1. 3C-SiC [F-43m], B on C's site next to B on Si's site, 3C polytype, charge +1, spin 1/2, about Cs symmetry, nucleus: C with 4 Si at 1.87 to 1.89 Å, 3.1 Å from the atom with the most spin, mean of 2 alike: PBEsol on HSE06 geometries (remark: probably depends on the cell's size) isotropic ¹³C hyperfine coupling a 1.17 MHz, axial ¹³C hyperfine coupling b (A∥ = a + 2b) 2.26 MHz, net spin on the atom (in its Voronoi cell) 0.020 electrons